crystal & symmetry & system & method & remark & P_min (q = 0), lowest principal value of the elastic dipole tensor P_ij (P > 0 for expansion) [eV] & intermediate eigenvalue of the elastic dipole tensor in charge state 0 (positive for lattice expansion) [eV] & maximum eigenvalue of the elastic dipole tensor P_ij for q = 0 (positive = expansive) [eV] \\
\hline
bixbyite In2O3 & Ia-3 & Ga on In's site next to interstitial O, in its lowest form at each charge & DD-r²SCAN & not checked against measurements & -4.0 & -0.9 & 3.0 \\